Calculated properties

At the r2SCAN meta-GGA level, substitutional Zn on the Ni sublattice at the Σ9 (221)/[1-10] STGB in CsCl-type NiAl (lowest-energy site, one solute atom per 0.74 nm²) shows a shortest Zn-Ni distance from the solute of 2.39 Å, a shortest Zn-Al distance from the solute of 2.48 Å, a Bader charge of the Zn solute of -0.92 e and a Voronoi volume of the Zn solute of 13.0 Å³.